{"compound": "Mo segregated at the Σ9 (114)[1-10] symmetric tilt grain boundary in fcc Ir", "system": "Ir substitutional site, 0.9 Å off the boundary plane, 1 solute/1.25 nm²", "method": "r2SCAN", "remark": "this method missed its lab check", "ΔE_seg (bulk Ir substitutional reference, negative = exothermic segregation) [eV]": -0.34}